dibasic lead sulfate (Pb$_3$SO$_6$) (space group P2$_1$/m) by optB88-vdW (remark: doubtful: it includes the strain energy of another functional's geometry) → formation enthalpy -1.4 eV per atom; vs expt.: formation enthalpy -334.4 kcal/mol (298 K)
CdZnSnGeO6 (space group R3) by DFT-PBE → formation enthalpy -1.5 eV per atom
trigonal KZnLaH$_6$ (space group P3m1), neutral Zn monovacancy (V$_\text{Zn}$), 54-site supercell by PW91 → calculated largest energy gap near the Fermi level 1.708 eV, calculated occupied-unoccupied gap 0.000 eV
hexagonal RbNiCl$_3$ (rubidium nickel trichloride) (space group P6$_3$/mmc), neutral Rb monovacancy (V$_\text{Rb}$), 30-atom cell, chemical potentials of the pure elements by PET-OMat-S (machine-learned potential) → E$_{form}$ 3.7 eV
monoclinic Hf$_3$TaTi$_4$Si$_8$ (space group Pm), neutral Ti monovacancy (V$_\text{Ti}$) (site 3 of 4), 32-site supercell by DFT-PBEsol → DOS near E$_F$ (about ±0.4 eV) 0.407 states/eV per atom
Zn4S3Se (space group P3m1), (11-20) surface, 5.7 Å film by PET-OMat-S (machine-learned potential) → E$_{surf}$ 0.4 J/m2
rhombohedral Y$_3$Sc$_2$Al$_2$N$_7$ (space group R3m), C substituting for N (C$_\text{N}$) (site 2 of 7), on 1 of 21 sublattice sites by DFT-PBE → calculated occupied-unoccupied gap 0.000 eV
CdZnCl4 (space group P2/m), sheet, 2 layers by DFT-PBE → ionization potential 7.8 eV
orthorhombic Li$_2$PdH$_2$ (space group Fmmm) by DFT (r2SCAN) → calculated E$_{gap}$ 0.0 eV
Hf2TiCN2 (space group P3m1) by DFT-PBE → a-axis length 3.180 Å, lattice parameter c 15.46 Å
cubic TiPtSi (space group F$\bar{4}$3m), Mn substituting for Ti (Mn$_\text{Ti}$), 25% Mn doping by DFT-PBE → total spin magnetic moment of the cell 3 μ_B, highest spin moment of any atom 3.493 μ_B
tetragonal HfZrN$_2$ (space group P4/mmm), neutral N monovacancy (V$_\text{N}$) (next to 2 Hf and 4 Zr), 32-atom cell, chemical potentials of the pure elements by PET-MAD-S 1.6 (machine-learned potential) → E$_{form}$ 3.1 eV
monoclinic KO3Cl (space group P21/m), (010) surface, 8.4 Å film by DFT (r2SCAN) → E$_{surf}$ 0.2 J/m2
W3Ge2Si4 (space group C2/m), Sb substituting for Si (next to 2 Ge, 3 Si and 5 W), 1 in 12 by DFT (LDA) (remark: doubtful: it includes the strain energy of another functional's geometry) → ΔE$_{sub}$ 2.3 eV
elpasolite cesium sodium yttrium fluoride, neutral native Na interstitial (Na$_\text{i}$), 30-atom cell, chemical potentials of the pure elements by DFT-PBE → E$_{form}$ 3.1 eV
Ti3AlN4 (space group P3m1), neutral Li interstitial, 32-atom cell by DFT (r2SCAN) → DOS near E$_F$ (about ±0.4 eV) 0.454 states/eV per atom
Hf2CN (space group Pm), V substituting for Hf (site 1 of 6), 16.7% V by DFT (r2SCAN) → a-axis length 5.537 Å, b 3.214 Å, lattice parameter c 7.794 Å, average distance from the dopant site to its 6 nearest neighbors 2.254 Å, volume change per atom -3.550 %
YInN2 (space group R-3m), (11-20) surface, 5.2 Å film by PET-OMAD-S (machine-learned potential) → E$_{surf}$ 2.0 J/m2
pyrite-type nickel disulphide (0 0 1) surface (space group Pa$\bar{3}$), 5.5-Å-thick slab by DFT-PBE → E$_{surf}$ 0.3 J/m2
α-caesium chloride, neutral F in an interstitial position (F$_\text{i}$), 32-site supercell by DFT-PBE → total spin magnetic moment of the cell 1 μ_B, highest spin moment of any atom 0.360 μ_B
trigonal InGaSe$_2$ (space group P$\bar{3}$m1), Zn substituting for Ga (Zn$_\text{Ga}$), -1.2% (0001) epitaxial strain, dopant fraction 1/8 by DFT (LDA) (remark: doubtful) → total spin magnetic moment of the cell 0.000 μ_B, highest spin moment of any atom 0.000 μ_B
orthorhombic GeSiO$_4$ (1 0 0) surface (space group Cmmm), 6.1-Å-thick slab by PBEsol+D3(BJ) (remark: doubtful: it includes the strain energy of another functional's geometry) → E$_{surf}$ 1.5 J/m2
tetragonal MoGeSi (1 1 0) surface (space group I4mm), 6.9-Å-thick slab by PET-OMAD-S (machine-learned potential) → E$_{surf}$ 1.9 J/m2
rhombohedral FeNiSi$_4$ (11$\bar{2}$0) surface (space group R$\bar{3}$m), 7.6-Å-thick slab by WC (remark: doubtful: it includes the strain energy of another functional's geometry) → E$_{surf}$ 1.8 J/m2
orthorhombic SnSiGe$_2$O$_8$ (space group Immm) by optB88-vdW → electron band mass 0.25 m_0
pyrargyrite silver orthothioantimonite, Bi substituting for Sb (Bi$_\text{Sb}$), on 1 of 4 sublattice sites by DFT-PBEsol → ΔE$_{sub}$ -0.1 eV
trigonal NiCuAl$_3$ (11$\bar{2}$0) surface (space group P$\bar{3}$m1), 6.1-Å-thick slab by DFT-PBEsol → E$_{surf}$ 1.6 J/m2
orthorhombic HfZr$_3$O$_8$ (space group Amm2), N substituting for O (N$_\text{O}$) (site 2 of 6), 12.5% N doping by HSE06@PBE (remark: doubtful) → calculated largest energy gap near the Fermi level 2.136 eV
Sr2HfRuO6 (space group I4/m) by TPSS (remark: doubtful: it includes the strain energy of another functional's geometry) → formation enthalpy -2.6 eV per atom
trigonal TaSiC$_2$ (space group P3m1), In substituting for Ta (In$_\text{Ta}$) (site 1 of 2), at a (0001) biaxial strain of +1.5% (ordered structure's axes), site fraction 1/8 by DFT-PBE (remark: doubtful: the average over energy may be far from the value at the Fermi level itself, and can even change the other way) → DOS near E$_F$ (about ±0.4 eV) 0.220 states/eV per atom
orthorhombic PtS$_2$ (platinum disulphide) (space group Pnnm), (0 0 1)-oriented surface, 9.2-Å-thick slab by DFT-PBE → work function 5.0 eV
trigonal SnGe$_4$Si (space group P3m1), neutral Sn antisite on the Ge site (Sn$_\text{Ge}$) (next to 3 Ge and 1 Sn), 24-site supercell by DFT (r2SCAN) → DOS near E$_F$ (about ±0.4 eV) 0.051 states/eV per atom